DFT results

When mono-H-terminated Ge(100)-(2×1) (one H bonded to each dimer atom) following adsorption of 2.3 HCl per nm² (simulation cell with a 1.28 nm² cross-section parallel to the surface) is calculated with r2SCAN+rVV10 (remark: a rebuilt layer, which a real surface needn't reach), the initial-state mean Bader charge of the surface germanium atoms that go on to bond 1 added Cl is 0.31 e, the avg. Bader partial charge, surface Ge carrying 1 added Cl, after modification is 0.46 e, the mean interatomic distance, prior to modification, along the Ge–Ge back bonds that stay intact, for surface Ge binding 1 added Cl is 2.454 angstrom and the mean bond distance from surface Ge carrying 1 added Cl to its back-bonded Ge neighbors, intact bonds, after modification is 2.439 angstrom.
When the etch step (*O)3SiF + H2O(g) → (*O)2SiF(OH) + *OH (H2O breaking the Si-O back bond) on α-cristobalite SiO2(101) with 4.9 NH2 per nm² (1.63 nm² cell) is calculated with RPBE//r2SCAN+rVV10 (remark: r2SCAN+rVV10 missed its lab check on barriers; the surface is metastable, as it has a lower form), the activation energy from the adsorbed state is 1.60 eV, the relative TS energy (separated reactants = 0) is 1.38 eV and the reverse barrier is 1.12 eV.
When the B-B pair (B(N)–B(N)) in h-BN [No. 194] (at the measured lattice, charge -1, spin 1/2, about Cs symmetry, nucleus: B with 2 N at 1.43 to 1.44 Å and 1 B at 1.60 Å, 1.6 Å from the atom with the most spin, mean of 2 alike) is calculated with r2SCAN on HSE06 geometries (remark: in a test radical the isotropic part was over 25% off the all-electron value), the isotropic hyperfine parameter a for ¹¹B is 15.4 MHz and the b(¹¹B) (A∥ = a + 2b) is 5.59 MHz.
When the recoil ejection of AlF from the surface of OH-bearing amorphous Al₂O₃ in reconstructed form, with OH exchanged for F at 5.4 per nm² (outward-normal kick to the whole AlF group incl. shared ligands, 3 Al-O and 1 F-Al bonds to the surface, Al 2.24 Å below the highest atom, 1.11 nm² cell, 0 K) is calculated with RPBE on r2SCAN geometries (remark: not checked against measurements; a learned potential made the glass), the E_removal (neutral AlF to infinite separation, unrelaxed) is 9.51 eV.